clean Cu(111), surface Cu atom (bonded to 9 Cu, and to Si and I of the adsorbate; 0.1 Å above the adsorbate-free surface's top heavy atom; one of 2 alike) beside intact adsorbed SiH2I2, adsorbed at an areal density of 1.14/nm² / r2SCAN on r2SCAN+rVV10 geometries (remark: partly dissociated, with a bond stretched by over 18%; at best metastable, as a reacted form is lower) / ground-state Bader charge of Cu -0.01 e / final-state partial charge on Cu from Bader analysis, including the charge of the core hole 0.51 e